First-principles data

At the PBEsol level, Ti3GeO8 (space group P3m1) (-1% biaxial strain in the (11-20) plane) shows an atomic volume of 23.4 Å3/atom.
At the SevenNet-l3i5 (machine-learned potential) level, TaNb5As2P4 (space group Imm2) (+0.5% biaxial strain in the (001) plane) shows an energy relative to the unstrained structure of 0.877 meV atom⁻¹ and an average in-plane stress (tensile positive) of 1.674 GPa.
At the PET-MAD-S 1.6 (machine-learned potential) level, MgZn2S2Se (space group Imm2) (remark: without LO-TO splitting) shows a maximum zone-center phonon frequency (no LO-TO splitting) of 348 cm^-1.
According to PBEsol, monoclinic AlNbO4 (space group C2/m) (+0.5% uniaxial strain along [001]) has a maximum distance from O to its first-shell neighbors of 2.185 Å and an average Poisson strain of -0.145 %.